DFT results

compound, space group, functional, E_f [eV/atom]
VMo2N3, "R32, rhombohedral", PBEsol, -0.82